First-principles data

* monoclinic Al3Ni7La2 (P2/m): r2SCAN (remark: metallic, and in good metals electrons carry most of the heat) K/μ 2.43, longitudinal wave velocity 5.29 km s⁻¹, S-wave velocity VS 2.73 km s⁻¹, mean acoustic wave velocity 3.05 km s⁻¹, Debye temperature TD 367 K, lower limit of lattice thermal conductivity 0.97 W/(m·K)
* orthorhombic AlInCa2O5 (Cmc21): r2SCAN K/μ 1.65, longitudinal wave velocity 6.36 km s⁻¹, S-wave velocity VS 3.68 km s⁻¹, mean acoustic wave velocity 4.09 km s⁻¹, Debye temperature TD 531 K, lower limit of lattice thermal conductivity 1.5 W/(m·K)
* tetragonal Mg2LaGe2 (I4/mmm): r2SCAN (remark: metallic, and in good metals electrons carry most of the heat) K/μ 1.64, longitudinal wave velocity 4.86 km s⁻¹, S-wave velocity VS 2.82 km s⁻¹, mean acoustic wave velocity 3.13 km s⁻¹, Debye temperature TD 330 K, lower limit of lattice thermal conductivity 0.73 W/(m·K)
* rhombohedral TaY6O12 (R-3): r2SCAN K/μ 2.07, longitudinal wave velocity 6.76 km s⁻¹, S-wave velocity VS 3.67 km s⁻¹, mean acoustic wave velocity 4.09 km s⁻¹, Debye temperature TD 511 K, lower limit of lattice thermal conductivity 1.4 W/(m·K)
* Zr2NbGe (P4/mmm): r2SCAN (remark: metallic, and in good metals electrons carry most of the heat) K/μ 2.59, longitudinal wave velocity 5.10 km s⁻¹, S-wave velocity VS 2.57 km s⁻¹, mean acoustic wave velocity 2.88 km s⁻¹, Debye temperature TD 320 K, lower limit of lattice thermal conductivity 0.79 W/(m·K)
* hexagonal PdSrTe (P63/mmc): r²SCAN+rVV10 K/μ 2.15, longitudinal wave velocity 3.83 km s⁻¹, S-wave velocity VS 2.05 km s⁻¹, mean acoustic wave velocity 2.29 km s⁻¹, Debye temperature TD 230 K, lower limit of lattice thermal conductivity 0.50 W/(m·K)
* tetragonal Zn2FeV (I4/mmm): r2SCAN (remark: metallic, and in good metals electrons carry most of the heat) K/μ 1.94, longitudinal wave velocity 5.10 km s⁻¹, S-wave velocity VS 2.82 km s⁻¹, mean acoustic wave velocity 3.14 km s⁻¹, Debye temperature TD 396 K, lower limit of lattice thermal conductivity 1.1 W/(m·K)
* tetragonal Al2Fe2YC (P4/mmm): r2SCAN (remark: metallic, and in good metals electrons carry most of the heat) K/μ 1.40, longitudinal wave velocity 6.87 km s⁻¹, S-wave velocity VS 4.16 km s⁻¹, mean acoustic wave velocity 4.59 km s⁻¹, Debye temperature TD 565 K, lower limit of lattice thermal conductivity 1.4 W/(m·K)